Calculations on Cs2Au2ZnHgTe4 [C222] with PET-OMAD-S (machine-learned potential) yield a GH of 4.39 GPa, an E_Hill of 12.06 GPa, a frequency of the highest optical mode at Γ in the computed cell of 198.9 1/cm, a mixing enthalpy with respect to Cmme CsAuHgTe₂ and Cmme CsAuZnTe₂ of 3.467 meV atom⁻¹, a Voigt-Reuss-Hill Poisson ratio ν_VRH of 0.374 and a polycrystalline longitudinal sound velocity of 1.786 km s⁻¹.

Calculations on AgScSe₂ [P3m1] with DFT-PBEsol yield an elastic constant C13 of 57.15 GPa, an elastic constant C33 of 106.9 GPa, an elastic constant C44 of 11.24 GPa, a Voigt-Reuss-Hill Poisson ratio ν_VRH of 0.385, a polycrystalline longitudinal sound velocity of 4.013 km s⁻¹ and a polycrystalline transverse sound velocity of 1.737 km s⁻¹.

Calculations on PdF₃ [R3̄c] with DFT-r2SCAN yield a min. optical phonon freq. at Γ (imag. as negative) of 121.5 1/cm.

Calculations on AuSiAs [R3m] (-1.5% uniaxial strain along [11-20]) with optB88-vdW yield a volume of 23 Å3/atom.

With DFT-PBEsol, we obtain for Cs2GeF2Cl4 [I4/mmm] (+3% biaxial strain in the (001) plane, other dimensions held) a strain energy per atom of 2.891 meV atom⁻¹ and an average in-plane stress (σxx + σyy)/2 (tensile > 0) of 0.512 GPa.

Calculations on AlInB₂Sb₄ [Pmm2] with DFT-HSE06 yield a volume of 24 Å3/atom.

With PET-OMAD-S (machine-learned potential), we obtain for CuGeSb [P2₁3] an enthalpy of formation of 0.1 eV/atom.

With DFT-HSE06, we obtain for Sn₂GeSiO₆ [R3] a computed energy band gap of 2.6 eV.

With DFT-PBEsol, we obtain for Ni₄FeGe₃ [P4/mmm] a density of states N(E) averaged over approximately EF ± 0.2 eV of 0.666 states/eV per atom, a spin polarisation near the Fermi level of -27.47 % and a largest single-site spin moment (m_max) of 2.697 Bohr magnetons.

Calculations on δ-AuSn [P63/mmc] (+1.2% biaxial strain in the (0001) plane) with TASK yield a density of states N(E) averaged over approximately EF ± 0.2 eV of 0.294 states/eV per atom and an average Fermi velocity of 13.03 10⁵ m/s.

Calculations on AuVTi₂ [P4/mmm] with SevenNet-0 (machine-learned potential) yield an enthalpy of formation of -0.3 eV/atom.

With HISS, we obtain for CaMgAl [Imma] a computed energy band gap of 0.0 eV.

Calculations on In2Sn [C2/m] with SOGGA11 (remark: doubtful) yield a density of states N(E) averaged over approximately EF ± 0.2 eV of 0.481 states/eV per atom.

Calculations on YNiAl2 [P4/mmm] with BEEF-vdW yield a density of states N(E) averaged over approximately EF ± 0.4 eV of 0.663 states/eV per atom.

Calculations on BiZn₃Sr₃As₂H₃ [R3] (at 5 GPa) with r2SCAN+D3(BJ)-ATM yield a volume of 18 Å3/atom.

Calculations on ZnCd₂PbSe₄ [Pm] (+2.4% biaxial strain in the (001) plane, other dimensions held) with DFT-HSE06 yield a computed energy band gap of 1.1 eV.

With GAM, we obtain for PtSi₂ [Fm3̄m] an enthalpy of formation of -0.4 eV/atom.

With EAM (force field), we obtain for TiTaCu [P4/nmm] (remark: without LO-TO splitting) a highest Γ-point phonon frequency of 243 1/cm.

With DFT-r2SCAN, we obtain for CaS2 [I4/mcm] a volume of 21 Å3/atom.

Calculations on TaW₅N₆ [P3m1] with AM05 yield a density of states N(E) averaged over approximately EF ± 0.4 eV of 0.663 states/eV per atom.

With PET-OMat-S (machine-learned potential), we obtain for KLiMg2Bi2 [P4mm] a min. optical phonon freq. at Γ (imag. as negative) of 44.99 1/cm.

Calculations on RbN₃ [I4/mcm] (on the lattice of CsN3) with HISS+SOC yield a computed energy band gap of 5.7 eV.

Calculations on Al₂LiNaTe₄ [I4̄] with DFT-PBEsol (remark: doubtful) yield an average electron effective mass of 0.31 mₑ.

With DFT-r2SCAN, we obtain for In₂ScGaN₄ [Cm] (-1% biaxial strain in the (100) plane) a min. optical phonon freq. at Γ (imag. as negative) of 110.7 1/cm.